Simulation summary

* CdMgMoWO8 (space group P2): HSE06 (remark: doubtful: it includes the strain energy of another functional's geometry) energy of mixing ΔE$_{mix}$ (reference states: CdMgW$_2$O$_8$ and CdMgMo$_2$O$_8$, both in space group P2) 2.353 meV per atom